Computed values

According to HSE06, TaRh2Al (P4/mmm) has a density of states within about 0.2 eV of the Fermi energy of 0.408 states/eV per atom and a mean Fermi velocity ⟨vF⟩ of 7.234 10⁵ m/s.
According to HISS+SOC, the (100) face of Hf2PtGa2 (C2/m) (9.0 Å thick film) has a density of states within about 0.2 eV of the Fermi energy of 0.512 states/eV per atom.
According to optB86b-vdW, the (110) face of NiPS (Pca21) (7.7 Å thick film) has a density of states within about 0.2 eV of the Fermi energy of 0.440 states/eV per atom.
At the PBEsol level, the (100) surface of CaPt2GaSn (P4/nmm) (8.5 Å film) shows a density of states within about 0.2 eV of the Fermi energy of 0.532 states/eV per atom.